According to r²SCAN, Si1 Sr2 Zn7 in P-4m2, #115 has an average Bader volume per Sr atom of 18.9 Å^3, an average Bader volume per Zn atom of 19.4 Å^3 and an average Bader volume per Si atom of 22.7 Å^3.
According to r2SCAN+rVV10, Cl6 Ga1 Tl2 Y1 in R-3, #148 has an average Bader volume per Tl atom of 33.8 Å^3, an average Bader volume per Y atom of 13.7 Å^3, an average Bader volume per Ga atom of 23.1 Å^3 and an average Bader volume per Cl atom of 32.3 Å^3.
At the r2SCAN+rVV10 level, C2H7O8PSr in P2_1/c, #14 shows an average Bader volume per Sr atom of 16.2 Å^3, an average Bader volume per H atom of 2.3 Å^3, an average Bader volume per C atom of 6.5 Å^3, an average Bader volume per P atom of 3.5 Å^3 and an average Bader volume per O atom of 15.8 Å^3.
According to r2SCAN+rVV10, As2 C1 La6 in P2_1/c, #14 has an average Bader volume per La atom of 29.3 Å^3, an average Bader volume per C atom of 17.4 Å^3 and an average Bader volume per As atom of 33.0 Å^3.
According to r²SCAN, C3 Mo1 Sc2 W1 in Cm, #8 has an average Bader volume per Sc atom of 9.9 Å^3, an average Bader volume per W atom of 17.0 Å^3, an average Bader volume per Mo atom of 16.2 Å^3 and an average Bader volume per C atom of 12.6 Å^3.
At the r2SCAN+rVV10 level, C2H8N6O2 in Pna2_1, #33 shows an average Bader volume per C atom of 3.8 Å^3, an average Bader volume per H atom of 3.2 Å^3, an average Bader volume per O atom of 16.0 Å^3 and an average Bader volume per N atom of 13.4 Å^3.
According to r²SCAN, Mg10Si3O14F4 in Pnnm has an average Bader volume per Mg atom of 4.5 Å^3, an average Bader volume per Si atom of 2.8 Å^3, an average Bader volume per O atom of 14.0 Å^3 and an average Bader volume per F atom of 13.2 Å^3.
At the r2SCAN+rVV10 level, Co1 Ni1 Te4 in C2/m, #12 shows an average Bader volume per Ni atom of 12.6 Å^3, an average Bader volume per Co atom of 12.1 Å^3 and an average Bader volume per Te atom of 27.8 Å^3.
At the r²SCAN level, As3 Ca2 Mg1 Rh4 in P-4m2, #115 shows an average Bader volume per Ca atom of 13.2 Å^3, an average Bader volume per Mg atom of 5.8 Å^3, an average Bader volume per Rh atom of 21.5 Å^3 and an average Bader volume per As atom of 20.0 Å^3.
At the r²SCAN level, Au2HfAl in P63/mmc shows an average Bader volume per Au atom of 24.8 Å^3, an average Bader volume per Hf atom of 14.3 Å^3 and an average Bader volume per Al atom of 8.8 Å^3.
At the r²SCAN level, ZrGaAl in P-6m2 shows an average Bader volume per Zr atom of 16.2 Å^3, an average Bader volume per Ga atom of 25.7 Å^3 and an average Bader volume per Al atom of 11.8 Å^3.
At the r²SCAN level, Ca6 Ga3 Zn1 in P2_1/m, #11 shows an average Bader volume per Ca atom of 16.8 Å^3, an average Bader volume per Zn atom of 43.2 Å^3 and an average Bader volume per Ga atom of 41.2 Å^3.
At the r²SCAN level, Nb10 Si7 in P-31m, #162 shows an average Bader volume per Nb atom of 14.8 Å^3 and an average Bader volume per Si atom of 17.7 Å^3.
According to r²SCAN, In1 Sr1 Zn1 in C2/m, #12 has an average Bader volume per Sr atom of 20.8 Å^3, an average Bader volume per Zn atom of 25.6 Å^3 and an average Bader volume per In atom of 33.3 Å^3.
At the r2SCAN+rVV10 level, Ca2 Sb3 Zn2 in C2/m, #12 shows an average Bader volume per Ca atom of 14.8 Å^3, an average Bader volume per Zn atom of 17.7 Å^3 and an average Bader volume per Sb atom of 39.1 Å^3.
At the r²SCAN level, Ag1 Al1 Au1 Sc1 in F-43m, #216 shows an average Bader volume per Sc atom of 10.6 Å^3, an average Bader volume per Ag atom of 21.1 Å^3, an average Bader volume per Au atom of 26.8 Å^3 and an average Bader volume per Al atom of 11.6 Å^3.
According to r2SCAN+rVV10, Cl6 Rb3 Sn1 in P2_1/c, #14 has an average Bader volume per Rb atom of 28.6 Å^3, an average Bader volume per Sn atom of 16.5 Å^3 and an average Bader volume per Cl atom of 36.4 Å^3.
At the r2SCAN+rVV10 level, Hg2Ga2Br7 in Cm shows an average Bader volume per Hg atom of 31.2 Å^3, an average Bader volume per Ga atom of 12.6 Å^3 and an average Bader volume per Br atom of 36.9 Å^3.
According to r²SCAN, Au3 Sr3 Zn2 in Cmcm, #63 has an average Bader volume per Sr atom of 20.5 Å^3, an average Bader volume per Au atom of 33.8 Å^3 and an average Bader volume per Zn atom of 19.8 Å^3.
At the r²SCAN level, Ag4 Mg3 in I4/mmm, #139 shows an average Bader volume per Mg atom of 6.3 Å^3 and an average Bader volume per Ag atom of 26.6 Å^3.
According to r2SCAN+U, O6 Sr2 Ta1 V1 in I4/m, #87 has an average Bader volume per Sr atom of 15.7 Å^3, an average Bader volume per Ta atom of 8.8 Å^3, an average Bader volume per V atom of 7.7 Å^3 and an average Bader volume per O atom of 12.8 Å^3.
At the r²SCAN level, Fr2 O12 Po3 Ta1 in R-3m, #166 shows an average Bader volume per Fr atom of 40.9 Å^3, an average Bader volume per Ta atom of 9.1 Å^3, an average Bader volume per Po atom of 12.4 Å^3 and an average Bader volume per O atom of 15.4 Å^3.
At the r2SCAN+U level, CsMnCl3·2H2O in Pcca, #54 shows an average Bader volume per Cs atom of 37.7 Å^3, an average Bader volume per Mn atom of 11.0 Å^3, an average Bader volume per O atom of 18.7 Å^3, an average Bader volume per H atom of 2.1 Å^3 and an average Bader volume per Cl atom of 31.8 Å^3.
At the r2SCAN+rVV10 level, Si1 Te3 Tl3 in P-1, #2 shows an average Bader volume per Tl atom of 31.8 Å^3, an average Bader volume per Si atom of 15.5 Å^3 and an average Bader volume per Te atom of 40.8 Å^3.
According to r2SCAN+rVV10, Ba2 In1 Ir1 N1 in P4/mmm, #123 has an average Bader volume per Ba atom of 26.9 Å^3, an average Bader volume per Ir atom of 28.6 Å^3, an average Bader volume per In atom of 37.3 Å^3 and an average Bader volume per N atom of 12.9 Å^3.
According to r2SCAN+rVV10, BiS in Cm has an average Bader volume per Bi atom of 27.2 Å^3 and an average Bader volume per S atom of 27.7 Å^3.
At the r²SCAN level, LaNi2Cu in R-3m shows an average Bader volume per La atom of 22.8 Å^3, an average Bader volume per Ni atom of 15.6 Å^3 and an average Bader volume per Cu atom of 16.0 Å^3.
At the r²SCAN level, AgNb3S6 in P63/mcm shows an average Bader volume per Ag atom of 18.4 Å^3, an average Bader volume per Nb atom of 12.9 Å^3 and an average Bader volume per S atom of 23.6 Å^3.
According to r²SCAN, ScNi4Cu8 in I4/mmm has an average Bader volume per Sc atom of 11.0 Å^3, an average Bader volume per Ni atom of 11.8 Å^3 and an average Bader volume per Cu atom of 12.4 Å^3.
At the r²SCAN level, Fe1 Na2 S2 in Ibam, #72 shows an average Bader volume per Na atom of 9.7 Å^3, an average Bader volume per Fe atom of 12.4 Å^3 and an average Bader volume per S atom of 34.9 Å^3.
According to r2SCAN+U, O9 Pu3 Tl1 in P-1, #2 has an average Bader volume per Tl atom of 34.6 Å^3, an average Bader volume per Pu atom of 14.9 Å^3 and an average Bader volume per O atom of 15.9 Å^3.
At the r²SCAN level, Cu3 Mg1 Sr3 in Cmcm, #63 shows an average Bader volume per Sr atom of 23.1 Å^3, an average Bader volume per Mg atom of 19.6 Å^3 and an average Bader volume per Cu atom of 33.4 Å^3.